Computed values

[r²SCAN ΔSCF] m-zirconium oxide, N-for-O substitution, charge -1, on the O site with 4 Zr at 2.15 to 2.27 Å, atom: Zr with 6 O at 2.07 to 2.28 Å and 1 N at 2.13 Å, 2.1 Å from the defect (remark: such values missed their lab check, which had only other elements): Zr 3d core-level shift relative to the perfect crystal = -0.65 eV, initial-state term of ΔE_B(Zr 3d) (defective minus perfect crystal) = -0.52 eV, final-state term of the Zr 3d CLS (referenced to the defect-free bulk) = -0.13 eV
[PBEsol ΔSCF on HSE06 geometries] amorphous ZrO₂ film on amorphous Al₂O₃, Zr atom (bonded to 5 O at 1.99 to 2.32 Å; 2.3 Å from the defect's centre; 2.0 Å into the amorphous ZrO2 from the interface) at an O vacancy (charge +2; 3.1 Å into the amorphous ZrO2 from the interface) in a stack (remark: atoms' shifts narrowly missed their lab check; one small model of the interface; includes a wider rearrangement of the stack): Zr 3d core-level shift with respect to the mean binding energy in the interior of a-ZrO₂ without the defect = 0.83 eV, initial-state term of the Zr 3d XPS chemical shift, measured from the mean peak position within the amorphous ZrO₂ layer of the model without the defect = 0.76 eV, final-state contribution to the Zr 3d core-level shift relative to the mean line inside defect-free amorphous ZrO₂ = 0.07 eV
[HSE06 ΔSCF on r²SCAN geometries] ordered Hf₀.₅Zr₀.₅O₂ (space group Pc), pair made of a F-for-O substitution and interstitial H, polar orthorhombic phase, Hf and Zr in alternate (001) planes, charge 0, on the O site with 2 Zr at 2.04 to 2.16 Å and 1 Hf at 2.13 Å, atom: Zr with 6 O at 2.05 to 2.35 Å, 1 H at 2.06 Å and 1 F at 2.52 Å, 2.1 Å from the defect (remark: such values missed their lab check, which had only other elements): Zr 3d core-level shift relative to the perfect crystal = -0.15 eV
[PBEsol ΔSCF on HSE06 geometries] orthorhombic Hf0.5Zr0.5O2(100) on amorphous SiO2, Zr atom (bonded to 6 O at 2.01 to 2.29 Å; 2.2 Å from the defect's centre; 3.7 Å into the orthorhombic Hf0.5Zr0.5O2 from the interface) at an O vacancy (charge +1; spin moment 1 μB; 3.0 Å into the orthorhombic Hf0.5Zr0.5O2 from the interface) in a stack (remark: atoms' shifts narrowly missed their lab check; one small model of the interface; the alloy is an ordered stand-in; the mean of any spin-split line; includes a move of the unpaired electrons, which photoemission may not show): core-level Zr 3d binding-energy shift (relative to the mean line inside the orthorhombic Hf0.5Zr0.5O2 without the defect) = -0.64 eV